Compound; Space group; Case; Method; Remark; Result
zincblende Ge0.5Si0.5; -; Ir-for-Si substitution (Ir_Si); hybrid DFT (HSE06); -; "q_max (stable charge states) 1 e; minimum stable charge state -1 e"
pristine monoclinic HfO2(-111); -; O atom (bonded to H and C, and to Hf of the surface) of intact adsorbed acetic acid, coverage = 0.76/nm2; PBEsol ΔSCF on r2SCAN+rVV10 geometries; "not checked against measurements; at best metastable, as a reacted form is lower"; O 1s core-electron binding energy shift (ΔCEBE) relative to the O with bonded neighbours H and C in AcOH vapour -2.03 eV
α-Al2O3; R-3c, #167; Ni-for-Al substitution (Ni_Al), q = +1; DFT (PBEsol); -; "smallest eigenvalue of the on-site force-constant matrix of Ni 32.2 eV/Å²; on-site force constant of Ni along the intermediate principal axis 34.0 eV/Å²; on-site IFC of Ni (stiffest axis) 34.0 eV/Å²"
(101) surface of α-cristobalite SiO2 with a single-silanol density of 4.9 nm⁻²; -; "surface O atom (bonded to H and Si, and to Ru of the adsorbate; level with the adsorbate-free surface's top heavy atom) beside the adsorbed product of the step O-Ru(C5H5)(CO)2* + H2O → O-Ru(OH)(CO)2* + CpH (earlier: RuCpEt(CO)2 binds at O-H and loses Et as C2H6), coverage = 0.61/nm2"; HSE06 ΔSCF on r2SCAN+rVV10 geometries; "its lab check passed, but had no case like this; the product may have lower forms"; "O 1s core-level binding energy (CLBE, from the surface's pre-adsorption vacuum level, aligned to one measured peak) 539.54 eV; E_B(O 1s) − E_B(substrate O 1s) 1.59 eV"
amorphous Hf2Si2O5N2; -; reaction Si-O + H2O → Si-OH + H-O of one molecule with one Si-O bond, at one 1.64 Å bond picked for a low transition state, with the attacked Si bonded to 3 O and 1 N, and the leaving O to 1 Si and 2 Hf at angles of 90° and 138° to the bond, with the molecule beside it, before it reacts; r2SCAN+rVV10; "a learned potential made the glass; other bonds change too"; "Si···O separation of the attacked centre and the leaving atom 1.65 Å; r(Si_attacked–O_molecule) 3.45 Å; interatomic distance between the reacting molecule's O and the migrating H 0.99 Å; distance of the transferred hydrogen atom from the leaving oxygen atom 3.06 Å"
CCHCHC(C)CHC/Ir(111); -; -; RPBE//rev-vdW-DF2; the same calculation in rev-vdW-DF2 missed its lab check; ΔE_f [CH4(g)/H2(g) reference] 9.50 eV
low-density amorphous InGaZnO4 (4.75 g/cm³); -; "O atom (bonded to 1 In, 1 Ga and 1 Zn; 2.90 Å from the defect) at an O vacancy holding one H (charge -1; as H on metal; the missing O was bonded to 2 In and 1 Ga; nearest metals Ga at 1.8 Å, In at 2.2 Å, Zn at 2.7 Å, Ga at 3.0 Å and In at 3.2 Å)"; LAK on r2SCAN geometries; "such values missed their lab check; a learned potential made the glass; it may ionize in a larger cell; metals trap two of the electrons, and in HSE06 such forms are almost never as stable as charge +1"; ¹⁷O NMR quadrupolar coupling parameter C_Q 4.74 MHz
amorphous Si3N4 with 4.3 NH2 and 4.3 NH per nm²; -; reaction AlH3(NMe3) → AlH3* + NMe3 (AlH3(NMe3) = trihydrido(trimethylamine)aluminium), 1.16 nm² cell; rev-vdW-DF2//r2SCAN+rVV10; "r2SCAN+rVV10 missed its lab check on barriers; its edge-sharing tetrahedra may be unusually reactive; one patch of a glass that a learned potential made; the saddle may be that of another motion; the slab has a lower form"; "barrier height measured from the adsorbed state 0.39 eV; ΔE_TS (vs. separated reactants) -0.61 eV"
Hf5Al3; P63/mcm; -; RPBE//rev-vdW-DF2; has imaginary modes; E_f -0.30 eV atom⁻¹
elementary step *CH3CH2CHC → *CH3CHCHC + *H over Sc/Si-terminated ScSi(010) (lattice parameters ordered c < a < b); -; -; optB88-vdW//rev-vdW-DF2; "the same calculation in rev-vdW-DF2 missed its lab check; the program warned about an electronic state"; E_a from the adsorbed reactant 0.82 eV
reaction in water of the NH2O⁻ anion with the silicon nitride model compound Si(NHSiH3)2F-NHSiH3 to break the Si–N bond; -; 3 additional explicit H₂O, etchant at 1 mol L⁻¹, associative reaction path; ωB97M-V/C-PCM//B3LYP-D4; this method missed its lab check; "Gibbs free energy of association of the separated reactants into the reactant complex at 25 °C 15.7 kJ/mol; ΔG for forming the first intermediate, an adduct, from the separate reactants at 25 °C -25.7 kJ/mol; relative Gibbs energy of the adduct INT2 (25 °C, separated reactants as zero) 21.3 kJ/mol; ΔG(TS3, Si–N cleavage) vs. separated reactants at 25 °C 33.7 kJ/mol; Gibbs free energy change from the separated reactants to the product complex at 25 °C -58.1 kJ/mol"
OH adsorbed on bare GaAs(110); -; coverage 0.74 per nm², intact; r2SCAN+rVV10; -; "minimum O-Ga distance between adsorbate O and surface Ga 1.80 Å; largest change in O-H bond length on adsorption -0.009 Å"
peroxide defect (q = +2) formed by hole self-trapping in amorphous Ga-Zn oxide with Ga:Zn = 5:1; -; on atoms at most a few Å from an O site at the VB maximum, starting bond distances to Ga/Zn/Zn = 1.81/1.88/1.96 Å, E_C − E_F = 0, ref. perfect film; HISS; "a learned potential made the glass; not checked against measurements, and a related check on crystals missed; one site in one model"; energy of formation for charge state +2 6.56 eV
lone copper atom on a free-standing one-layer 1T-HfSe2 membrane with one missing Se atom in the top face; -; at the site where it settles coming from above, 47 atoms per repeat unit of the sheet; HSE06+rVV10 on r2SCAN+rVV10 geometries; the spin state depends on the k-mesh; "highest occupied molecular orbital (HOMO) energy with respect to the vacuum on the atom's side of the sheet -4.99 eV; LUMO level, with the atom-side vacuum level as zero -4.70 eV"
Ga1 N1; P6_3mc, #186; Cu_i at the mixed-type threading dislocation (b = a+c), b = 1/3⟨11-23⟩, line direction [0001], slip plane (1-100), lowest-energy core found, one defect every 10.4 Å along the line; dielectric-dependent r2SCAN hybrid on r2SCAN geometries; "the same calculation in r2SCAN missed its lab check in Si; the core shifts or is rebuilt, so it depends on the defects' spacing; may not be converged with the cell's size"; defect–dislocation interaction energy at defect charge q = +1, with attraction counted as positive 3.69 eV
Ga1 P1; F-43m, #216; shear displacement of 1/6[11-2] across the (111) slip plane, slip between the narrowly spaced planes (glide set), 2×10²⁰ conduction electrons per cubic centimetre; PBEsol on r2SCAN geometries; not checked against measurements; "γ_usf with in-plane atomic positions held fixed and relaxation along the plane normal 1404 mJ/m²; γ-surface energy at the full slip vector, atoms relaxed only perpendicular to the slip plane 35.8 mJ/m²"
non-crystalline In–Ga–Zn oxide with [In]:[Ga]:[Zn] = 10:1:1; -; "O atom (bonded to 4 In; 2.79 Å from the defect) at interstitial H (charge -1; as a hydroxyl; nearest metals In at 2.6 Å, In at 2.7 Å, In at 2.7 Å, In at 2.8 Å and In at 2.9 Å)"; DFT (r2SCAN); "not checked against measurements; a learned potential made the glass; it may ionize in a larger cell; metals trap two of the electrons, and in HSE06 such forms are almost never as stable as charge +1; without the cell's charged background, about 0.2 eV higher per unit of positive charge; with the core hole its sign may differ"; "O 1s XPS binding energy shift (initial-state approximation) referenced to the mean of all O sites in the defect-free film -0.15 eV; initial-state O 1s core-level binding energy shift relative to the same atom in the defect-free structure -0.10 eV"
H interstitial in amorphous In-Zn-O (In:Zn = 1:5); -; sample #2 (150 atoms), Fermi level at the CBM, relative to ½H2; DFT (r2SCAN); "a learned potential made the glass; not checked against measurements; the trap may ionise in a larger cell"; most-stable-site formation energy (charge -1, OH plus two adjacent trapped electrons) 1.31 eV
wurtzite-structure Al0.83Sc0.17N with 50% of its cation sites occupied by Ga; -; 0 GPa, Ga24Al16Sc8N48 quasirandom supercell, single configuration; hybrid DFT (HSE06); the same calculation in r2SCAN+rVV10 missed its lab check; thickness-extensional coupling factor squared, k_t² 6.1 %
the reaction COH* → CO* + H* on Mo(321); -; -; harmonic transition-state theory on optB88-vdW//rev-vdW-DF2; the same calculation in rev-vdW-DF2 missed its lab check on barriers; "log10 of the rate constant of the forward reaction in s⁻¹ at 200 °C 9.3; log10 of the rate constant of the forward reaction in s⁻¹ at 300 °C 9.9; log10 of the rate constant of the forward reaction in s⁻¹ at 400 °C 10.4; log10 k_b (s⁻¹ per site, unit coverages) at 300 °C -2.4"
the gas-phase reaction Rh(allyl)(chd) → Rh(allyl) + chd; -; chd: 1,3-cyclohexadiene; a collision-limit estimate on CCSD(T)//PBE0-D3(BJ); not checked against measurements; "maximum possible log10 k∞ at 200 °C, k∞ in s⁻¹ -7.9; maximum possible log10 k∞ at 300 °C, k∞ in s⁻¹ -3.1; maximum possible log10 k∞ at 400 °C, k∞ in s⁻¹ 0.3"
NO adlayer on Si-terminated TaSi2(10-12); -; cell cross-section 1.53 nm^2; r2SCAN+rVV10//rev-vdW-DF2; "not checked against measurements; the surface itself rearranges; at best metastable in rev-vdW-DF2; a forced packing, past saturation"; ΔE_ads per adsorbate (mean, 10.5 nm^-2, negative = exothermic) -1.87 eV
CH3CH(CH2)NC(CH3)NC(CH2)CH2* → CH3C(N)NC(CH2)CH2* + CH3CHCH2* on Cu(111); -; -; RPBE//rev-vdW-DF2; -; E_a from the adsorbed reactant 1.42 eV
MoO2Br2···Si(OH)(CH3)(OSiH3)2 precursor complex en route to MoO(OSi(CH3)(OSiH3)2)(OH)Br2 in the gas phase; -; "singlet; second reactant: a molecular model of a silanol beside a methyl; surface modeled: a low-k organosilicate"; ωB97X-D3(BJ); -; "interatomic distance R(H-O) for the bond cleaved during the reaction 0.97 Å; H-O MBO (bond broken on reaction) 0.90; Mo-O internuclear distance for the bond formed in going from reactants to products 2.40 Å; Mo-O MBO (bond formed on reaction) 0.23; H-O internuclear distance for the bond formed in going from reactants to products 3.37 Å; H-O MBO (bond formed on reaction) 0.00"
reaction Al(iPr-amd)(CH3)* → Al(iPr-amd)* + CH3* on Al/Co-terminated CoAl(110); -; iPr-amd: N,N'-diisopropylacetamidinate; harmonic transition-state theory on rev-vdW-DF2; "this method missed its lab check on barriers; no saddle, as the path falls straight to the products"; "log10 of the rate constant of the forward reaction in s⁻¹ at 200 °C 11.3; log10 of the rate constant of the forward reaction in s⁻¹ at 300 °C 11.5; log10 of the rate constant of the forward reaction in s⁻¹ at 400 °C 11.7; log10 k_b (s⁻¹ per site, unit coverages) at 300 °C 6.1"
gas-phase dissociative electron attachment e⁻ + ZnMe(NSi2H6) → Zn(NSi2H6)⁻ + CH3; -; -; r2SCAN-D4//ωB97X-D3(BJ); not checked against measurements; minimum energy thermochemically required for the reaction at 0 K 1.00 eV
In-Ga-O in the amorphous phase (In:Ga at. ratio 1:1); -; "In atom (neighbours O at 2.06, 2.11, 2.14, 2.23, 2.29 and 2.40 Å; nearest metal Ga at 2.99 Å; 5.51 Å from the defect) at an O vacancy (charge +1; the missing O was bonded to 2 In and 1 Ga; nearest metals In at 2.0 Å, Ga at 3.1 Å, In at 3.1 Å, Ga at 3.2 Å and Ga at 3.2 Å)"; DFT (r2SCAN); "not checked against measurements; a learned potential made the glass; this method's Ga and In couplings were 30 to 70% too small in two measured radicals; the isotropic part lacks core polarization; this form is never the stable one in HSE06"; "isotropic ¹¹⁵In HFCC 53.3 MHz; principal hyperfine parameter A_ii of ¹¹⁵In (smallest in magnitude) 51.7 MHz; intermediate-magnitude principal value of the ¹¹⁵In hyperfine tensor 52.1 MHz; A_max(¹¹⁵In) (hyperfine principal value of largest magnitude) 56.2 MHz"
reactant complex of the gas-phase oxidative addition MoCp(CO)(NO) + CH3CH2I → Mo(C2H5)CpI(CO)(NO); -; 2S+1 = 1; ωB97M-V//ωB97X-D3(BJ) (ωB97X-V for some structures); not checked against measurements; relative enthalpy at 298 K (vs. separated reactants) -118.7 kJ/mol
gaseous TiF(NH3); -; name: amminefluorotitanium; ωB97M-V//ωB97X-D3(BJ); -; "titanium 4s content of the orbital containing the added electron in the relaxed negative ion 46 %; hydrogen 1s content of the orbital containing the added electron in the relaxed negative ion 8 %; titanium 3d content of the orbital containing the added electron in the relaxed negative ion 8 %; nitrogen 2s content of the orbital containing the added electron in the relaxed negative ion 5 %; weight of the relaxed anion's excess-electron orbital outside the span of the occupied free-atom shells 33 %; r_rms of the extra electron's orbital in the relaxed anion 3.4 Å"
SrPd2P2; I4/mmm; r2SCAN structure; hybrid DFT (HSE06); -; "a-axis ρ₀λ figure of merit in the constant-mean-free-path approximation 16.6 ×10⁻¹⁶ Ω m²; resistivity–mean free path product for transport along c, constant-λ approximation 10.3 ×10⁻¹⁶ Ω m²; ratio λ/⟨σ⟩ of mean free path to direction-averaged conductivity (constant λ) 13.8 ×10⁻¹⁶ Ω m²"
CFO(ads) → CF(ads) + O(ads) on the Rh(211) surface; -; -; rev-vdW-DF2; not checked against measurements; Δ_rE for separately adsorbed species -0.09 eV
C1 Ta1; Fm-3m, #225; H at a vacancy trap on the Ta sublattice, hydrogen with 1 C in its first coordination shell; PBEsol on rescaled r2SCAN geometries; not checked against measurements; "ZPE-uncorrected E_bind(H_i–vacancy) with attraction taken as positive 1.89 eV; E_b(H–vacancy) for interstitial H (positive = bound, incl. r²SCAN ZPE) 1.93 eV"